Simulation summary

[r2SCAN meta-GGA] cubic LuN (Fm-3m): bulk/shear modulus ratio = 1.20, longitudinal wave velocity = 5.77 km s⁻¹, speed of sound (transverse waves) = 3.62 km s⁻¹, average sound speed v_avg = 3.99 km s⁻¹, Debye temperature = 501 K, theoretical minimum κ_L = 1.3 W/mK
[r2SCAN meta-GGA] CaAgF4 (I41/a): bulk/shear modulus ratio = 2.65, longitudinal wave velocity = 4.70 km s⁻¹, speed of sound (transverse waves) = 2.35 km s⁻¹, average sound speed v_avg = 2.64 km s⁻¹, Debye temperature = 329 K, theoretical minimum κ_L = 0.92 W/mK